r²SCAN+rVV10 gives a single SnSe2 sheet on a polar monolayer In2Te3 substrate of the α-In2Se3 structure type (2×2 SnSe2 on the tetrahedral side of a √3×√3 polar layer strained to match, 30° twist, P toward SnSe2) (remark: not checked against measurements; rough, as the gap is nearly or fully closed) an E_VBM(SnSe2) − E_VBM(polar layer) of -1.047 eV, a top of the SnSe2 valence band referred to the vacuum level under the polar layer of -6.971 eV and a conduction band minimum of SnSe2 relative to the vacuum level below the polar layer of -5.925 eV.